DFT results

Mo5NbRh2 (space group No. 115), with the lattice vectors of Ta5NbRh2; HSE12+SOC; calculated bandgap 0.00 eV